Crystal; Symmetry; System; Theory; Remark; Result; experiment
(101̄0) epsilon-tantalum nitride surface; P6̄2m; 6.0 Å film; PW91; -; calculated band gap 0.0 eV; bulk TaN (ε, hexagonal, P-62m): band gap 0 eV (a metal, no gap)
ordered W₀.₅Mo₀.₅Se₂; Pmma; 2D sheet, 1 layer; PBE+D3(BJ); -; ionization potential 5.2 eV; -
(010) Fe₃Co₂Ni surface; Cmmm; 5.8 Å film; PBE; -; surface energy 2.3 J/m²; -
(010) YSc₂In₂N₅ surface; Imm2; 7.0 Å film; PET-OMAD-S+D3(BJ) (machine-learned potential); -; surface energy 1.5 J/m²; -
Ti₄Co₄Sb₃As; P4̄3m; -; PBE; -; mean electron mass 2.34 electron masses; -
ordered CdS₀.₅Se₀.₅; P4̄m2; neutral V_S center, under +3% of biaxial strain in the (001) plane, 32-atom cell, from the pure elements; PW91; doubtful: it includes the strain energy of another functional's geometry; defect formation energy 2.3 eV; -
(101) CoNiSi₄ surface; P4/mmm; 9.2 Å film; PBEsol; -; work function 5.1 eV; -
WVS₄; Amm2; under -3% of biaxial strain in the (10-10) plane; PBE+D3(BJ); -; "lattice constant a 11.50 Å; lattice constant b 3.053 Å; lattice constant c 5.496 Å"; -
AlB2-type magnesium diboride; -; neutral Oᵢ center, 24-atom cell; r2SCAN+rVV10; -; density of states within about 0.4 eV of the Fermi level 0.170 states/eV per atom; -
In₃TeSeS; Cm; neutral Te_S center (site 1 of 2), 36-atom cell; r2SCAN+D4; -; "calculated widest gap near the Fermi level 0.786 eV; calculated gap between filled and empty levels 0.786 eV"; -
TiWBSe; P-6m2; neutral Ti vacancy, 32-atom cell; PBEsol; -; "mean outward shift of the defect site's first shell of neighbours -0.076 Å; largest shift of a host atom 0.108 Å"; -
In₅AlN₆; P3m1; As_N center (site 4 of 6), 1 in 24; MACE-MPA-0 (machine-learned potential); -; substitution energy 1.2 eV; -
Ga₃AlN₂P₂; Cm; C_N center (next to 4 Ga), 1 in 8; r2SCAN+D4; doubtful: it includes the strain energy of another functional's geometry; substitution energy 2.1 eV; -
Li₄NH (lithium nitride hydride); I4₁/a; Si_N center, 1 in 10; PBE; -; "calculated widest gap near the Fermi level 0.984 eV; calculated gap between filled and empty levels 0.371 eV"; -
(100) rutile vanadium dioxide surface; P4₂/mnm; 6.9 Å film; PBE; -; "mean distance to the nearest neighbour 1.839 Å; distance between the film's outermost nuclei 6.529 Å; shortest distance between two atoms 1.785 Å"; -
NaAlO2; Pna21; (010) surface, 3.5 Å film; SCAN; -; ionization potential 5.6 eV; -